First-principles data

1. β-Ga2O3 (C2/m) with substitutional Mo_Ga at a concentration of 3.2×10²¹ cm⁻³ (8.33% of Ga sites), neutral impurity under periodic boundary conditions, site surrounded by 6 O, cell held at the undoped r2SCAN lattice, without spin-orbit coupling: HSE06 on r²SCAN geometries (remark: not checked against measurements) mean energy of the majority-spin Mo d level in the conduction band (above the valence band edge) 7.80 eV, bottom of the majority-spin Mo d level in the conduction band (above the valence band edge) 7.51 eV, top of the majority-spin Mo d level in the conduction band (above the valence band edge) 8.06 eV, filling of the majority-spin Mo d level in the conduction band 0.0 %, share on Mo of the majority-spin Mo d level in the conduction band 42 %